Simulation summary

Compound	Space group	Functional	Result
Fe3 Li5 O8	P2/m	PBE+U	formation energy -1.86 eV per atom
Ni2O3	R-3c	r2SCAN+U	largest atomic moment 1.17 μB; magnetisation 0.51 T; size of the spin polarisation at Fermi level 100 %
Cu1 Li1 Mn1 S2	I2_12_12_1	r²SCAN	magnetic moment 0.00 μB per atom
Ca1 P3	P-1	r²SCAN	formation energy -0.75 eV per atom